Ca2Zn3 intermetallic (#71), substitutional Al impurity at the Zn site (site 1 of 2), 8.33% Al
functional: optB88-vdW
DOS near EF (about ±0.4 eV): 0.533 states/eV per atom

RuCuAl6 (P2/m), neutral Cu vacancy, 32-atom cell
functional: DFT (PBEsol)
DOS near EF (about ±0.4 eV): 0.435 states/eV per atom

TiTa6Nb2 intermetallic (#164), substitutional Hf impurity at the Nb site, 1 in 8
functional: DFT (r2SCAN)
DOS near EF (about ±0.4 eV): 1.331 states/eV per atom

Sc4RuIr3 intermetallic (#139)
functional: DFT (PBEsol)
DOS near EF (about ±0.4 eV): 0.297 states/eV per atom